c-elemental silicon, substitutional Zn atom, charge 0, spin 1, about C3v symmetry | PBEsol on HSE06 geometries (remark: the ground state is unsure; sensitive to the k-mesh) | net spin magnetization summed over all Si sites 1.83 electrons | net spin magnetization summed over all Zn sites 0.17 electrons